Calculated properties

Task: estimate the PW6B95-D3(BJ)//ωB97X-D3(BJ) result for an intermediate of the gas-phase ligand exchange NiCp(NO) + AlH3 → NiH(NO) + AlH2Cp (singlet, with both the old and the new bonds) (remark: not checked against measurements; spin-contaminated).
Answer: enthalpy minus the summed enthalpies of the isolated reactants, all at 298 K -39.8 kJ mol⁻¹

Task: estimate the r2SCAN+rVV10 result for sulfur on the oxygen site near the a-HfO2/1L-MoS2 interface (6.0 Å into the amorphous HfO2 from interface 1, at a site bonded to 3 Hf, Fermi level at the VBM of monolayer MoS2, against orthorhombic S8 and O2 molecules) (remark: one site in one model; not checked against measurements).
Answer: formation energy of the +2 charge state 2.25 eV, formation energy of the +1 charge state 3.36 eV and formation energy of the 0 charge state 3.54 eV

Q: What does r2SCAN give for tungsten on the titanium site in TiSi [Pnma] (element-rich limits at μ_i = μ_i(pure element) or where a vacancy formation energy reaches zero, other compounds neglected) (remark: not checked against measurements)?
A: The defect formation energy of dissolved W, Ti-rich chemical potentials, bulk W reference is 1.54 eV and the defect formation energy of dissolved W, Si-rich chemical potentials, bulk W reference is -0.07 eV.

Task: estimate the HSE06 result for sulfur on the oxygen site adjacent to sulfur on the oxygen site in beta-Ga2O3 (lowest-energy configuration for each charge state) (remark: the pair may not be bound; not checked against measurements).
Answer: V_rel (q = 0) 22.0 Å³, slope of the defect formation energy versus biaxial strain in the (001) plane (tensile positive) for charge state 0 -213 meV/% and ∂E_form/∂ε for [100] uniaxial loading with free lateral relaxation, tensile strain positive, charge 0 0 meV/%

Q: What does ωB97M-V//r2SCAN+rVV10 give for the reaction H2 → H* + H* (dissociative adsorption) on bare rutile TiO2(110) (surface supercell of 1.15 nm²) (remark: r2SCAN+rVV10 missed its lab check on barriers; sensitive to the slab's thickness)?
A: The activation barrier from the adsorbed state is 0.97 eV, the transition-state energy relative to the separated reactants is 0.77 eV and the energetic span δE, max(E_j − E_i) with state j after state i is 0.97 eV.

Q: What does r2SCAN give for an N dangling bond (backed by two Si) with added F near the interface of Si3N4 on the polar faces of Al0.25Ga0.75N (1.8 Å into the amorphous Si3N4 from interface 2, the N face, (000-1), of Al0.25Ga0.75N against Si3N4) (remark: one site in one model; a lower structure may be missing; the passivant doesn't stay bonded at the defect; the defect moves or rebonds away from this site; a nearby site is lower; a lower state of another sort isn't counted; the same calculation in HSE06 missed its lab check)?
A: The (0/-2) charge transition level above the VBM of Al0.25Ga0.75N is 1.07 eV.

Task: estimate the LDA result for layered hexagonal AlN co-doped with 8.33 cat% Ca and 8.33 cat% Ti, held flat (in-plane lattice fixed to that of wurtzite (0001) at +2% biaxial strain, one Al40Ca4Ti4N48 special quasirandom structure) (remark: the same calculation in HSE06 missed its lab check).
Answer: theoretical energy gap (counting any defect levels) 1.0 eV

Q: What does r2SCAN give for S substituting for Te at the Cd core of a 30° Shockley partial in CdTe [F-43m] (Burgers vector 1/6⟨112⟩, line along ⟨110⟩, glide plane (111), core structure: glide set, unreconstructed, one defect per 18.5 Å of line) (remark: this method missed its lab check in Si)?
A: The binding energy to the dislocation in charge state 0 (positive = attractive) is 0.13 eV.

Task: estimate the PBEsol result for the band of the bend of GeH bonded to Ge and two Si (2 modes per cell) at the reacting site after the step O-H* + Hf(NMe2)4 → O-Hf(NMe2)3* + HNMe2 on Si0.5Ge0.5(100) with OH at each dimer's Si site and H at its Ge site, arranged on alternate sides of the dimer row (simulation cell of 1.2 nm²) (remark: one random arrangement of the alloy; the product may have lower forms).
Answer: intensity-weighted harmonic frequency ΣI_iω_i/ΣI_i 533 cm⁻¹

Task: estimate the r2SCAN-D4//ωB97X-D3(BJ) result for the gas-phase dissociation Mn(CF3)(CO)4 → Mn(CF3)(CO)3 + CO (remark: not checked against measurements).
Answer: bond dissociation energy (BDE) at 0 K 1.65 eV

Q: What does r2SCAN give for Ru solute at the Σ13(510)[001] symmetric tilt grain boundary of fcc Cu (substitutional solute on the Cu site, 1.02 atoms nm⁻²) (remark: the functionals differ on the solute's moment)?
A: The Ru dopant magnetic moment is 1.37 μB.

Task: estimate the r2SCAN+rVV10 result for a shorted capacitor of polar (Pca21) Hf0.5Zr0.5O2 (111) between Ir(111) electrodes (6 cation planes thick, ordered alloy, fcc Ir strained to fit the film, abrupt single-domain model, polarization counted from cubic fluorite, polarized from bottom to top, with one O vacancy just under cation plane 3 from the bottom (by its place in the cubic fluorite), on a site that is threefold in the bulk, one per 45 Å², neutral cell) (remark: not checked against measurements; includes a local reversal of the film's polarization).
Answer: energy of vacancy formation (uncorrected, O2 reservoir at 0 K) 5.96 eV

Q: What does PBE0-D3(BJ)/SMD//B3LYP-D4 with no outer waters give for the substitution of H2O in [Pd(H2O)4]²⁺ by Br⁻ to give [PdBr(H2O)3]⁺ in water (remark: the same calculation in ωB97M-V/SMD missed its lab check; the method's mean absolute error on like measurements is 10.0 log units)?
A: The log10 of the association constant at 25 °C is 17.3.

Task: estimate the LAK ΔSCF on r2SCAN geometries result for an O atom (neighbours Ga at 1.91 Å (which has 4 O), Ga at 2.12 Å (4 O), In at 2.15 Å (5 O), In at 2.57 Å (6 O); 2.4 Å from the defect) at an O vacancy (charge 0; the missing O was bonded to 2 In and 2 Ga; nearest metals In at 1.9 Å, Ga at 1.9 Å, Ga at 2.4 Å, In at 2.4 Å and In at 3.6 Å) in amorphous phase of In-Ga-Zn-O with 2:3:1 cation stoichiometry (remark: not checked against measurements; a learned potential made the glass).
Answer: O 1s binding energy relative to the average for oxygen in the defect-free film 0.22 eV

Task: estimate the rev-vdW-DF2//r2SCAN+rVV10 result for pyridine adsorbed on GaN(10-10), with one F on each top Ga and one H on each top N (coverage 1.01 per nm², intact) (remark: not checked against measurements).
Answer: binding energy to the surface (negative if bound) -0.68 eV

Task: estimate the HSE06 result for the fluorine interstitial adjacent to boron on the silicon site in 4H-SiC (4H polytype, charge -1, spin 1/2, on the quasi-cubic site of Si, about C1 symmetry, nucleus: C with 4 Si at 1.83 to 1.90 Å, 2.57 Å from the atom with the most spin) (remark: this charge is never the stable one).
Answer: A_iso(¹³C) 33.7 MHz, dipolar part of the ¹³C hyperfine interaction, (A∥ − A_iso)/2 3.37 MHz, Voronoi atomic spin population ρ 0.034 electrons, site-projected net spin of s character (PAW sphere) 0.005 electrons and p-orbital spin population in the atom's PAW sphere 0.015 electrons

Task: estimate the HSE06 ΔSCF on r2SCAN+rVV10 geometries result for an Al atom (bonded to 3 C, and to O of the surface) of intact adsorbed Al(iPr)3 on OH-terminated α-cristobalite SiO2(101) bearing 4.9 single Si–OH groups per square nanometer (surface coverage 0.61 nm⁻²) (remark: its lab check passed, but had no case like this; its calibration, in a metal, may not carry over).
Answer: Al 2p3/2 binding energy (referenced to the vacuum level of the adsorbate-free surface, calibrated to one measured line) 77.30 eV

Q: What does LAK on r2SCAN geometries give for an O atom (bonded to 4 Zn; 3.04 Å from the defect) at an O vacancy (charge 0; the missing O was bonded to 1 Ga and 3 Zn; nearest metals Zn at 1.4 Å, Ga at 1.7 Å, Zn at 2.5 Å, Zn at 2.7 Å and Zn at 2.8 Å) in amorphous Ga-Zn-O with Ga:Zn = 1:2 (remark: such values missed their lab check; a learned potential made the glass)?
A: The ¹⁷O QCC (C_Q) is 3.76 MHz.

Q: What does PBEsol give for interstitial titanium diffusion in hafnon (HfSiO4) (path: the lowest for long-range travel along one line, charge +4) (remark: depends on the cell's size; not checked against measurements)?
A: The migration barrier is 1.00 eV.

Q: What does ωB97M-V/SMD//B3LYP-D4 give for the third transition state in the aqueous cleavage of the Si-O bond of SiF3-OGa(OH)2(H2O) (a cluster model of a silicate of Ga) by HF with H3O⁺ (3 further explicit waters, etchant at 1 mol/L, its parts already together, associative path; at this point: Si-O forms and H transfer)?
A: The Wiberg bond order between the central Si and the leaving O is 0.57, the IAO atomic charge at the Si centre is 2.06 e, the net atomic charge of the leaving O from IAO population analysis is -0.80 e and the WBI of the forming Si–O bond is 0.06.

Q: What does HSE06 give for an O vacancy with added NH near the interface of SiO2 on the polar faces of 4H-SiC (model 3) (0.8 Å inside the amorphous SiO2 layer from interface 1, which it forms with the Si face ((0001)) of 4H-SiC) (remark: one site in one model; the passivant doesn't stay bonded at the defect; its rebonding leaves an atom further out short of a bond)?
A: The integrated spin density in charge state -1 is 1 μB and the largest atomic Hirshfeld spin population, on Si, charge state -1 is 0.55 μB.

Task: estimate the RPBE result for a Ge dangling bond (backed by two Ge and one O) near the interface of Al2O3 on Ge(001) (0.3 Å into the Ge from interface 2, the lower (001) face of Ge against Al2O3, total charge 0, reaction: Ge-H + HF → Ge-F + H2) (remark: one path at one site in one model; the reactants have a lower arrangement; the products have a lower arrangement; not checked against measurements).
Answer: reaction energy 0.62 eV

Task: estimate the PBEsol result for the zinc interstitial in c-BN (uncharged) (remark: from a small supercell, whose images affect the defect strongly).
Answer: minimum zinc–nitrogen separation r_min 1.79 Å, spring constant for stretching between zinc and the closest nitrogen atom 21.9 eV/Å², Zn–N distance to the 2nd nearest N atom 1.79 Å, bond-stretching force constant between zinc and its 2nd closest nitrogen atom 20.4 eV/Å², d(Zn–N) for the 3rd nearest N atom 1.82 Å and Zn–N stretching force constant for the 3rd nearest N atom 18.4 eV/Å²

Task: estimate the r2SCAN result for brittle cleavage parallel to the (110) crystallographic plane of BaTiO3 [P4mm] (tetragonal perovskite-type, separation through a shared atomic plane whose atoms go partly to each side, symmetric O termination) (remark: in r2SCAN the structure is unstable, or nearly so, even before it's strained; this cut was chosen for its relaxed work, and a flat one may break fewer bonds; on a k-mesh that may miss the band edges).
Answer: theoretical bandgap at a rigid opening displacement of 0.15 Å 2.15 eV, theoretical bandgap at a rigid opening displacement of 0.3 Å 1.91 eV, theoretical bandgap at a rigid opening displacement of 0.45 Å 1.74 eV, theoretical bandgap at a rigid opening displacement of 0.55 Å 1.67 eV, theoretical bandgap at a rigid opening displacement of 0.6 Å 1.64 eV and theoretical bandgap at a rigid opening displacement of 0.8 Å 1.60 eV